Computed values

FeBi2ScO6 (R3), neutral V_Bi center (site 2 of 2), 30-atom supercell / PBEsol (remark: not the ground state) / theoretical gap between filled and empty levels: 0.000 eV
bismuth(V) fluoride (BiF5) (I4/m) / PBE+D3(BJ) (remark: doubtful) / theoretical gap between filled and empty levels: 1.895 eV
Ge3Si3N8 (R3), neutral N vacancy (next to 1 Ge and 2 Si), 28-atom cell / mBJ / theoretical gap between filled and empty levels: 1.534 eV
SiGe (C2/m), neutral Cu_i center, 36-atom supercell under -1% (11-20) biaxial strain ({110} of the parent cubic lattice) / GFN1-xTB (tight binding) / theoretical gap between filled and empty levels: 0.000 eV
CsICl2 (R-3m), S substituting for I, 1 in 8 / PBE0 / theoretical gap between filled and empty levels: 2.215 eV / net spin moment of the cell: 1 μB / largest spin moment on one atom: 0.484 μB
La2Na2Si3O10 (I4/mmm), F_O center (site 2 of 4), 5% F doping / PBEsol / theoretical gap between filled and empty levels: 0.000 eV
AlGaIn2As4 (P-42m), neutral Ga_i center, 32-atom supercell / PBE / theoretical gap between filled and empty levels: 0.000 eV
bismuth oxyselenide (Bi2O2Se) (I4/mmm), Sb_Se center, 1 out of 5 / PW91 / theoretical gap between filled and empty levels: 0.000 eV
B2CSe (R3m), P_Se center, 1 out of 7 / HSE06 / theoretical gap between filled and empty levels: 0.000 eV
B2NP (R3m), neutral B_P center, 52-atom supercell / LDA / theoretical gap between filled and empty levels: 0.000 eV
ZnCdSeTe (P1), Ga_Zn center (next to 1 Se and 3 Te), 1 out of 6 / PBEsol+D3 / theoretical gap between filled and empty levels: 0.000 eV
CuAu-ordered GaInSb2 (P-4m2), Cd_Ga center, 25% Cd doping / PBE / theoretical gap between filled and empty levels: 0.000 eV